Calculated properties

DFT-r2SCAN run on Pb5SnS3Se3 in #156, N(S) center (site 1 of 3), site fraction 1/9 (remark: doubtful) finished: net spin magnetization integrated over the cell = 0.500 μB, largest local spin magnetic moment μ_spin = 0.069 μB
DFT-PBEsol run on Zn2SiO4 phase II, Ag(Si) center, site fraction 1/8 finished: net spin magnetization integrated over the cell = 3 μB, largest local spin magnetic moment μ_spin = 0.736 μB
DFT-PBEsol run on In2GaAl3N6 in #6, Si(N) center (site 2 of 6), 16.7% Si substitution (remark: doubtful) finished: net spin magnetization integrated over the cell = 0.238 μB, largest local spin magnetic moment μ_spin = 0.089 μB
r²SCAN+rVV10 run on SrMg2CrN4 in Pmn21, O substituting for N (site 1 of 3), 1 in 16 finished: net spin magnetization integrated over the cell = 1 μB, largest local spin magnetic moment μ_spin = 0.834 μB
DFT (LDA) run on MgAgAs-type TiPtGe, Sc(Pt) center, site fraction 1/8 finished: net spin magnetization integrated over the cell = 2.999 μB, largest local spin magnetic moment μ_spin = 0.589 μB
DFT-r2SCAN run on BaNiO3 in #186, Sc(Ba) center, site fraction 1/6 finished: net spin magnetization integrated over the cell = 1 μB, largest local spin magnetic moment μ_spin = 0.327 μB
rVV10 run on Hf2Sn2S3Se5 in P3m1, Br substituting for Se (site 3 of 5), 1 in 15 (remark: doubtful) finished: net spin magnetization integrated over the cell = 0.388 μB, largest local spin magnetic moment μ_spin = 0.061 μB
AM05 run on Na2LiRhH6 in #164, Ca(Na) center, site fraction 1/6 (remark: doubtful) finished: net spin magnetization integrated over the cell = 0.057 μB, largest local spin magnetic moment μ_spin = 0.005 μB
r²SCAN+rVV10 run on RhFeNi2O6 in #146, neutral Fe(Rh) center, cell size N_atoms = 40 finished: net spin magnetization integrated over the cell = 33 μB, largest local spin magnetic moment μ_spin = 3.962 μB
r²SCAN+D3(BJ)-ATM run on MgZrTiO5 in #36, Sc(Ti) center, site fraction 1/6 finished: net spin magnetization integrated over the cell = 1 μB, largest local spin magnetic moment μ_spin = 0.437 μB
DFT (LDA) run on Ge2As2Te5 in #164, Ir(Ge) center, site fraction 1/8 (remark: doubtful) finished: net spin magnetization integrated over the cell = 0.001 μB, largest local spin magnetic moment μ_spin = 0.000 μB
vdW-DF2 run on GdCuOSe in #129, As(Se) center, site fraction 1/8 (remark: doubtful) finished: net spin magnetization integrated over the cell = 55.67 μB, largest local spin magnetic moment μ_spin = 6.732 μB